Computed values

AsAlNP (R3m); PET-MAD-S 1.6 (machine-learned potential) (remark: without LO-TO splitting); highest optical phonon frequency at Γ: 651 1/cm
FeCo₂Ni (C2/m); PET-OMat-S (machine-learned potential) (remark: without LO-TO splitting); highest optical phonon frequency at Γ: 278 1/cm
zinc blende FeN; PET-OMat-S (machine-learned potential) (remark: without LO-TO splitting); highest optical phonon frequency at Γ: 608 1/cm
ordered In₀.₅Al₀.₂₅Ga₀.₂₅P₀.₇₅As₀.₂₅ (Pmm2), under an applied pressure of 3 GPa; PBE (remark: without LO-TO splitting); highest optical phonon frequency at Γ: 405 1/cm
ScGaAlInO6 (R3), +1.5% uniaxial strain along [0001]; SevenNet-0+D3(BJ) (machine-learned potential) (remark: without LO-TO splitting); highest optical phonon frequency at Γ: 653 1/cm
Ti4AlN3 (P63/mmc), -1% biaxial strain in the (0001) plane; PET-MAD-S 1.6 (machine-learned potential) (remark: without LO-TO splitting); highest optical phonon frequency at Γ: 605 1/cm; vs lab value: unstrained Ti4AlN3 (P63/mmc): highest zone-centre phonon = 596 cm⁻¹ (highest Raman-active mode, E1g, Raman spectroscopy)
ordered Ga₀.₅Al₀.₅N (P3m1), -2.4% biaxial strain parallel to (0001); LDA (remark: without LO-TO splitting); highest optical phonon frequency at Γ: 745 1/cm
Cu3Bi (Fm-3m); PET-OMat-S (machine-learned potential) (remark: without LO-TO splitting); highest optical phonon frequency at Γ: 126 1/cm
NaPtGe₃ (I4mm); PET-OMat-S (machine-learned potential) (remark: without LO-TO splitting); highest optical phonon frequency at Γ: 205 1/cm
ordered Sc₀.₅In₀.₅N (R3̄m), -4.5% strain applied along the [0001] axis; optB88-vdW (remark: without LO-TO splitting); highest optical phonon frequency at Γ: 581 1/cm
RuAl₂ (I4/mmm), under an applied pressure of 20 GPa; TPSS (remark: without LO-TO splitting); highest optical phonon frequency at Γ: 501 1/cm
HfPtS4 (P2/m), +1.5% biaxial strain in the (100) plane; PBE+D3(BJ) (remark: without LO-TO splitting); highest optical phonon frequency at Γ: 341 1/cm